{"formula": "CdAlPS", "sg": "R3m", "xc": "MACE-MPA-0+D3(BJ) (machine-learned potential)", "lowest optical phonon frequency at Γ (imaginary shown as negative) [cm-1]": 69.93}